Simulation summary

| crystal | case | method | remark | result |
|---|---|---|---|---|
| a-InGaZnO (In:Ga:Zn = 1:2:1) | interstitial H (charge 0; as H on metal; nearest metals Zn at 1.6 Å, Ga at 2.6 Å, Zn at 3.2 Å, Ga at 3.4 Å and In at 3.4 Å) | r2SCAN | not checked against measurements; a learned potential made the glass; the structure isn't a minimum in HSE06; this form is never the stable one in HSE06 | overall ESR hyperfine broadening from In, Ga and H nuclei (standard deviation σ) 13.9 mT; RMS field spread σ_B of the whole In, Ga and H EPR hyperfine pattern about its center of gravity (largest single-nucleus contribution excluded) 2.2 mT; normalized participation ratio of the spin density (~170-atom cell) 0.028 |
| a-InGaZnO (In:Ga:Zn = 1:1:2) | O vacancy (charge +1; the missing O was bonded to 2 In and 2 Zn; nearest metals Zn at 2.0 Å, In at 2.1 Å, In at 2.3 Å, Zn at 2.4 Å and In at 3.2 Å) | LAK on r2SCAN geometries | not checked against measurements; a learned potential made the glass; this form is never the stable one in HSE06 | overall ESR hyperfine broadening from In, Ga and H nuclei (standard deviation σ) 235.8 mT; RMS field spread σ_B of the whole In, Ga and H EPR hyperfine pattern about its center of gravity (largest single-nucleus contribution excluded) 43.4 mT; normalized participation ratio of the spin density (~160-atom cell) 0.076 |
| amorphous GaZnO_x (Ga/Zn = 1/2) | O vacancy (charge +1; the missing O was bonded to 1 Ga and 2 Zn; nearest metals Zn at 1.6 Å, Ga at 1.8 Å, Zn at 2.4 Å, Ga at 3.2 Å and Zn at 3.4 Å) | r2SCAN | not checked against measurements; a learned potential made the glass; this form is never the stable one in HSE06 | overall ESR hyperfine broadening from In, Ga and H nuclei (standard deviation σ) 52.6 mT; RMS field spread σ_B of the whole In, Ga and H EPR hyperfine pattern about its center of gravity (largest single-nucleus contribution excluded) 1.1 mT; normalized participation ratio of the spin density (~160-atom cell) 0.052 |
| amorphous InGaZnO4 | interstitial H (charge 0; as H on metal; nearest metals Zn at 1.7 Å, In at 2.1 Å, In at 2.7 Å, In at 3.1 Å and Ga at 3.3 Å) | r2SCAN | not checked against measurements; a learned potential made the glass; the structure isn't a minimum in HSE06; this form is never the stable one in HSE06 | overall ESR hyperfine broadening from In, Ga and H nuclei (standard deviation σ) 25.8 mT; RMS field spread σ_B of the whole In, Ga and H EPR hyperfine pattern about its center of gravity (largest single-nucleus contribution excluded) 17.9 mT; normalized participation ratio of the spin density (~170-atom cell) 0.042 |
| amorphous Ga2O3 | O vacancy (charge +1; the missing O was bonded to 3 Ga; nearest metals Ga at 1.5 Å, Ga at 1.8 Å, Ga at 2.3 Å, Ga at 3.2 Å and Ga at 3.3 Å) | LAK on r2SCAN geometries | not checked against measurements; a learned potential made the glass; this form is never the stable one in HSE06 | overall ESR hyperfine broadening from In, Ga and H nuclei (standard deviation σ) 53.6 mT; RMS field spread σ_B of the whole In, Ga and H EPR hyperfine pattern about its center of gravity (largest single-nucleus contribution excluded) 29.1 mT; normalized participation ratio of the spin density (~180-atom cell) 0.042 |
| amorphous In-Ga-Zn oxide (In:Ga:Zn = 1:4:1) | interstitial H (charge 0; as H on metal; nearest metals Zn at 1.7 Å, Zn at 1.8 Å, Ga at 2.9 Å, Ga at 3.0 Å and In at 3.1 Å) | r2SCAN | not checked against measurements; a learned potential made the glass; the structure isn't a minimum in HSE06; this form is never the stable one in HSE06 | overall ESR hyperfine broadening from In, Ga and H nuclei (standard deviation σ) 14.5 mT; RMS field spread σ_B of the whole In, Ga and H EPR hyperfine pattern about its center of gravity (largest single-nucleus contribution excluded) 4.9 mT; normalized participation ratio of the spin density (~170-atom cell) 0.042 |
| amorphous InZnO_x (In/Zn = 5/1) | O vacancy (charge +1; the missing O was bonded to 3 In; nearest metals In at 1.8 Å, In at 2.0 Å, In at 2.2 Å, In at 3.6 Å and In at 3.6 Å) | r2SCAN | not checked against measurements; a learned potential made the glass; this form is never the stable one in HSE06 | overall ESR hyperfine broadening from In, Ga and H nuclei (standard deviation σ) 263.1 mT; RMS field spread σ_B of the whole In, Ga and H EPR hyperfine pattern about its center of gravity (largest single-nucleus contribution excluded) 21.8 mT; normalized participation ratio of the spin density (~170-atom cell) 0.060 |
| a-InGaZnO (In:Ga:Zn = 2:3:1) | O vacancy (charge +1; the missing O was bonded to 1 In, 1 Ga and 1 Zn; nearest metals In at 1.9 Å, Zn at 2.3 Å, Ga at 2.6 Å, In at 3.0 Å and In at 3.2 Å) | r2SCAN | not checked against measurements; a learned potential made the glass; this form is never the stable one in HSE06 | overall ESR hyperfine broadening from In, Ga and H nuclei (standard deviation σ) 684.0 mT; RMS field spread σ_B of the whole In, Ga and H EPR hyperfine pattern about its center of gravity (largest single-nucleus contribution excluded) 14.1 mT; normalized participation ratio of the spin density (~170-atom cell) 0.024 |
| amorphous In-Ga-Zn oxide (In:Ga:Zn = 3:1:2) | O vacancy (charge +1; the missing O was bonded to 1 In, 1 Ga and 2 Zn; nearest metals Ga at 2.0 Å, Zn at 2.1 Å, Zn at 2.3 Å, In at 2.6 Å and Ga at 3.3 Å) | r2SCAN | not checked against measurements; a learned potential made the glass; this form is never the stable one in HSE06 | overall ESR hyperfine broadening from In, Ga and H nuclei (standard deviation σ) 24.2 mT; RMS field spread σ_B of the whole In, Ga and H EPR hyperfine pattern about its center of gravity (largest single-nucleus contribution excluded) 10.7 mT; normalized participation ratio of the spin density (~170-atom cell) 0.075 |
| amorphous In-Ga oxide (In:Ga = 3:1) | O vacancy (charge +1; the missing O was bonded to 1 In and 2 Ga; nearest metals Ga at 1.7 Å, In at 2.1 Å, Ga at 2.1 Å, Ga at 3.2 Å and In at 3.2 Å) | HSE06 on r2SCAN geometries | not checked against measurements; a learned potential made the glass; this form is never the stable one in HSE06 | overall ESR hyperfine broadening from In, Ga and H nuclei (standard deviation σ) 82.4 mT; RMS field spread σ_B of the whole In, Ga and H EPR hyperfine pattern about its center of gravity (largest single-nucleus contribution excluded) 57.5 mT; normalized participation ratio of the spin density (~180-atom cell) 0.043 |
| amorphous In-Ga-Zn oxide (In:Ga:Zn = 1:1:4) | O vacancy (charge +1; the missing O was bonded to 1 In, 1 Ga and 2 Zn; nearest metals Ga at 1.8 Å, Zn at 2.0 Å, In at 2.5 Å, Zn at 2.6 Å and Ga at 3.2 Å) | r2SCAN | not checked against measurements; a learned potential made the glass; this form is never the stable one in HSE06 | overall ESR hyperfine broadening from In, Ga and H nuclei (standard deviation σ) 59.1 mT; RMS field spread σ_B of the whole In, Ga and H EPR hyperfine pattern about its center of gravity (largest single-nucleus contribution excluded) 8.5 mT; normalized participation ratio of the spin density (~160-atom cell) 0.054 |
| amorphous InZnO_x (In/Zn = 2/1) | O vacancy (charge +1; the missing O was bonded to 3 In; nearest metals In at 2.0 Å, In at 2.1 Å, In at 2.9 Å, In at 3.2 Å and In at 3.7 Å) | LAK on r2SCAN geometries | not checked against measurements; a learned potential made the glass; it may ionize in a larger cell; this form is never the stable one in HSE06 | overall ESR hyperfine broadening from In, Ga and H nuclei (standard deviation σ) 418.9 mT; RMS field spread σ_B of the whole In, Ga and H EPR hyperfine pattern about its center of gravity (largest single-nucleus contribution excluded) 44.7 mT; normalized participation ratio of the spin density (~170-atom cell) 0.053 |
| a-InGaZnO (In:Ga:Zn = 10:1:1) | O vacancy (charge +1; the missing O was bonded to 3 In and 1 Ga; nearest metals Ga at 1.9 Å, In at 2.3 Å, In at 2.5 Å, In at 2.8 Å and In at 3.5 Å) | LAK on r2SCAN geometries | not checked against measurements; a learned potential made the glass; this form is never the stable one in HSE06 | overall ESR hyperfine broadening from In, Ga and H nuclei (standard deviation σ) 57.0 mT; RMS field spread σ_B of the whole In, Ga and H EPR hyperfine pattern about its center of gravity (largest single-nucleus contribution excluded) 19.3 mT; normalized participation ratio of the spin density (~180-atom cell) 0.052 |
| a-InGaZnO (In:Ga:Zn = 2:1:2) | O vacancy holding two H (charge +1; as two H on metals; the missing O was bonded to 3 In and 1 Zn; nearest metals In at 2.0 Å, Zn at 2.1 Å, In at 2.3 Å, In at 2.5 Å and Zn at 3.6 Å) | LAK on r2SCAN geometries | not checked against measurements; a learned potential made the glass; the structure isn't a minimum in HSE06; this form is never the stable one in HSE06 | overall ESR hyperfine broadening from In, Ga and H nuclei (standard deviation σ) 26.9 mT; RMS field spread σ_B of the whole In, Ga and H EPR hyperfine pattern about its center of gravity (largest single-nucleus contribution excluded) 17.6 mT; normalized participation ratio of the spin density (~160-atom cell) 0.054 |
| amorphous GaZnO_x (Ga/Zn = 1/5) | O vacancy (charge +1; the missing O was bonded to 4 Zn; nearest metals Zn at 1.5 Å, Zn at 2.0 Å, Zn at 2.0 Å, Zn at 2.9 Å and Zn at 3.5 Å) | HSE06 on r2SCAN geometries | not checked against measurements; a learned potential made the glass; this form is never the stable one in HSE06 | overall ESR hyperfine broadening from In, Ga and H nuclei (standard deviation σ) 0.4 mT; RMS field spread σ_B of the whole In, Ga and H EPR hyperfine pattern about its center of gravity (largest single-nucleus contribution excluded) 0.2 mT; normalized participation ratio of the spin density (~150-atom cell) 0.069 |
| amorphous In-Ga-Zn oxide (In:Ga:Zn = 4:2:3) | O vacancy (charge +1; the missing O was bonded to 1 In, 1 Ga and 1 Zn; nearest metals In at 1.5 Å, Zn at 2.1 Å, Zn at 2.8 Å, Ga at 3.2 Å and Ga at 3.4 Å) | r2SCAN | not checked against measurements; a learned potential made the glass; this form is never the stable one in HSE06 | overall ESR hyperfine broadening from In, Ga and H nuclei (standard deviation σ) 567.7 mT; RMS field spread σ_B of the whole In, Ga and H EPR hyperfine pattern about its center of gravity (largest single-nucleus contribution excluded) 18.7 mT; normalized participation ratio of the spin density (~170-atom cell) 0.039 |
| amorphous In-Ga-Zn oxide (In:Ga:Zn = 5:1:6) | O vacancy holding one H (charge 0; as H on metal; the missing O was bonded to 1 In and 3 Zn; nearest metals Zn at 1.9 Å, Zn at 2.0 Å, In at 2.2 Å, Zn at 2.2 Å and Zn at 3.1 Å) | LAK on r2SCAN geometries | not checked against measurements; a learned potential made the glass; it may ionize in a larger cell; this form is never the stable one in HSE06 | overall ESR hyperfine broadening from In, Ga and H nuclei (standard deviation σ) 36.4 mT; RMS field spread σ_B of the whole In, Ga and H EPR hyperfine pattern about its center of gravity (largest single-nucleus contribution excluded) 26.6 mT; normalized participation ratio of the spin density (~160-atom cell) 0.096 |
| a-InGaZnO (In:Ga:Zn = 1:3:6) | O vacancy (charge +1; the missing O was bonded to 1 Ga and 3 Zn; nearest metals Zn at 1.7 Å, Zn at 1.9 Å, Zn at 2.2 Å, Zn at 2.9 Å and Ga at 2.9 Å) | r2SCAN | not checked against measurements; a learned potential made the glass; this form is never the stable one in HSE06 | overall ESR hyperfine broadening from In, Ga and H nuclei (standard deviation σ) 5.4 mT; RMS field spread σ_B of the whole In, Ga and H EPR hyperfine pattern about its center of gravity (largest single-nucleus contribution excluded) 4.8 mT; normalized participation ratio of the spin density (~150-atom cell) 0.085 |
| amorphous GaZnO_x (Ga/Zn = 2/1) | O vacancy holding one H (charge 0; with one electron trapped on metals) | LAK on r2SCAN geometries | not checked against measurements; a learned potential made the glass; such forms are almost never the stable ones; some sites may ionize in a larger cell | standard deviation σ of the entire electron paramagnetic resonance spectrum due to indium, gallium and hydrogen hyperfine splittings, mean of 14 sites 91.9 mT; smallest overall electron spin resonance rms line width due to In, Ga and H hyperfine structure among 14 sites 42.3 mT; total In, Ga and H hyperfine broadening of the ESR signal (1σ), highest of 14 sites 156.1 mT; site-to-site scatter (1σ, 14 sites) in the standard deviation of the entire EPR pattern arising from In, Ga and H hyperfine interactions 36.4 mT |
| amorphous GaZnO_x (Ga/Zn = 5/1) | O vacancy (charge +1; the missing O was bonded to 3 Ga; nearest metals Ga at 1.7 Å, Ga at 1.7 Å, Ga at 1.9 Å, Ga at 3.2 Å and Zn at 3.3 Å) | LAK on r2SCAN geometries | not checked against measurements; a learned potential made the glass; this form is never the stable one in HSE06 | overall ESR hyperfine broadening from In, Ga and H nuclei (standard deviation σ) 73.9 mT; RMS field spread σ_B of the whole In, Ga and H EPR hyperfine pattern about its center of gravity (largest single-nucleus contribution excluded) 24.0 mT; normalized participation ratio of the spin density (~170-atom cell) 0.043 |
| amorphous GaZnO_x (Ga/Zn = 1/1) | interstitial H (charge 0; as H on metal; nearest metals Zn at 1.8 Å, Ga at 2.6 Å, Ga at 2.7 Å, Ga at 2.8 Å and Ga at 2.9 Å) | LAK on r2SCAN geometries | not checked against measurements; a learned potential made the glass; this form is never the stable one in HSE06 | overall ESR hyperfine broadening from In, Ga and H nuclei (standard deviation σ) 19.4 mT; RMS field spread σ_B of the whole In, Ga and H EPR hyperfine pattern about its center of gravity (largest single-nucleus contribution excluded) 2.2 mT; normalized participation ratio of the spin density (~160-atom cell) 0.031 |
| amorphous InZnO_x (In/Zn = 1/5) | interstitial H (charge 0; as H on metal; nearest metals Zn at 1.7 Å, Zn at 1.7 Å, Zn at 2.4 Å, Zn at 2.7 Å and Zn at 2.8 Å) | r2SCAN | not checked against measurements; a learned potential made the glass; this form is never the stable one in HSE06 | overall ESR hyperfine broadening from In, Ga and H nuclei (standard deviation σ) 9.8 mT; RMS field spread σ_B of the whole In, Ga and H EPR hyperfine pattern about its center of gravity (largest single-nucleus contribution excluded) 1.4 mT; normalized participation ratio of the spin density (~150-atom cell) 0.075 |
| amorphous In-Ga-Zn oxide (In:Ga:Zn = 4:1:1) | O vacancy (charge +1; the missing O was bonded to 3 In; nearest metals In at 1.8 Å, In at 2.3 Å, In at 2.7 Å, In at 3.8 Å and In at 3.9 Å) | r2SCAN | not checked against measurements; a learned potential made the glass; it may ionize in a larger cell; this form is never the stable one in HSE06 | overall ESR hyperfine broadening from In, Ga and H nuclei (standard deviation σ) 212.3 mT; RMS field spread σ_B of the whole In, Ga and H EPR hyperfine pattern about its center of gravity (largest single-nucleus contribution excluded) 135.2 mT; normalized participation ratio of the spin density (~170-atom cell) 0.091 |
| amorphous InZnO_x (In/Zn = 1/2) | O vacancy holding two H (charge +1; as two H on metals; the missing O was bonded to 2 In and 2 Zn; nearest metals Zn at 1.9 Å, In at 2.1 Å, In at 2.3 Å, Zn at 3.0 Å and Zn at 3.4 Å) | HSE06 on r2SCAN geometries | not checked against measurements; a learned potential made the glass; this form is never the stable one in HSE06 | overall ESR hyperfine broadening from In, Ga and H nuclei (standard deviation σ) 17.3 mT; RMS field spread σ_B of the whole In, Ga and H EPR hyperfine pattern about its center of gravity (largest single-nucleus contribution excluded) 7.3 mT; normalized participation ratio of the spin density (~160-atom cell) 0.045 |
| amorphous InZnO_x (In/Zn = 1/1) | interstitial H (charge 0; as H on metal; nearest metals Zn at 1.7 Å, Zn at 1.8 Å, In at 2.4 Å, Zn at 3.2 Å and In at 3.3 Å) | HSE06 on r2SCAN geometries | not checked against measurements; a learned potential made the glass; the structure isn't a minimum in HSE06; this form is never the stable one in HSE06 | overall ESR hyperfine broadening from In, Ga and H nuclei (standard deviation σ) 15.2 mT; RMS field spread σ_B of the whole In, Ga and H EPR hyperfine pattern about its center of gravity (largest single-nucleus contribution excluded) 10.5 mT; normalized participation ratio of the spin density (~160-atom cell) 0.048 |
| amorphous InGaO_x (In/Ga = 1/2) | O vacancy (charge +1; the missing O was bonded to 3 Ga; nearest metals Ga at 1.8 Å, Ga at 2.0 Å, Ga at 2.2 Å, In at 3.3 Å and Ga at 3.4 Å) | r2SCAN | not checked against measurements; a learned potential made the glass; this form is never the stable one in HSE06 | overall ESR hyperfine broadening from In, Ga and H nuclei (standard deviation σ) 73.2 mT; RMS field spread σ_B of the whole In, Ga and H EPR hyperfine pattern about its center of gravity (largest single-nucleus contribution excluded) 35.8 mT; normalized participation ratio of the spin density (~180-atom cell) 0.042 |
| amorphous InGaO_x (In/Ga = 1/5) | interstitial H (charge 0; as H on metal; nearest metals Ga at 2.2 Å, In at 2.8 Å, Ga at 2.8 Å, Ga at 3.0 Å and Ga at 3.1 Å) | r2SCAN | not checked against measurements; a learned potential made the glass; the structure isn't a minimum in HSE06; this form is never the stable one in HSE06 | overall ESR hyperfine broadening from In, Ga and H nuclei (standard deviation σ) 24.7 mT; RMS field spread σ_B of the whole In, Ga and H EPR hyperfine pattern about its center of gravity (largest single-nucleus contribution excluded) 9.0 mT; normalized participation ratio of the spin density (~180-atom cell) 0.016 |
| amorphous InGaO_x (In/Ga = 1/1) | O vacancy (charge +1; the missing O was bonded to 1 In and 2 Ga; nearest metals Ga at 1.7 Å, In at 1.9 Å, Ga at 2.5 Å, Ga at 3.3 Å and In at 3.4 Å) | LAK on r2SCAN geometries | not checked against measurements; a learned potential made the glass; this form is never the stable one in HSE06 | overall ESR hyperfine broadening from In, Ga and H nuclei (standard deviation σ) 209.2 mT; RMS field spread σ_B of the whole In, Ga and H EPR hyperfine pattern about its center of gravity (largest single-nucleus contribution excluded) 32.5 mT; normalized participation ratio of the spin density (~180-atom cell) 0.045 |
| a-InGaZnO (In:Ga:Zn = 1:3:2) | interstitial H (charge 0; as H on metal; nearest metals Zn at 1.8 Å, Ga at 2.4 Å, Ga at 2.6 Å, Ga at 3.1 Å and Ga at 3.3 Å) | HSE06 on r2SCAN geometries | not checked against measurements; a learned potential made the glass; this form is never the stable one in HSE06 | overall ESR hyperfine broadening from In, Ga and H nuclei (standard deviation σ) 20.6 mT; RMS field spread σ_B of the whole In, Ga and H EPR hyperfine pattern about its center of gravity (largest single-nucleus contribution excluded) 2.2 mT; normalized participation ratio of the spin density (~170-atom cell) 0.024 |